Calculated properties

r2SCAN gives Mg on Si's site next to Si on C's site in 4H-SiC in P63mc (4H polytype, charge +4, Cs symmetry, atom: the defect's Si, with 4 C, 1 Mg and 3 Si as neighbours) (remark: further local modes may be missing) an on-site force constant along the stiffest axis (all other atoms fixed) of 32.5 eV/Å², a self-force constant along the middle principal axis with the rest of the lattice frozen of 28.5 eV/Å² and a minimum principal value of the onsite force-constant tensor Φ_ii (all other atoms clamped) of 23.5 eV/Å².